formula; symmetry; theory; result
ordered AgZnInTe₀.₅Se₂.₅; P1; HISS+SOC; volume per atom 27.0 Å³/atom
ordered Hg₀.₂₅Zn₀.₇₅Se₀.₂₅Te₀.₇₅; P3m1; DFT (PBEsol); formation energy from the elements -0.35 eV per atom